Simulation summary

RhAl$_8$ (I4/mmm, tetragonal)
functional: DFT (r2SCAN)
formation energy from the elements: -0.23 eV atom⁻¹